First-principles data

According to r2SCAN+rVV10, α-quartz SiO2(10-10) with 7.6 vicinal silanols per nm², after adsorbing 6.1 HF per nm² (1.31 nm² cell) (remark: from a provisional projection) has a H-O ICOHP (avg.), added H attached to 1 O of -8.77 eV and a mean hydrogen–oxygen bond order (ICOBI) for added hydrogen bound to 1 O of 0.70.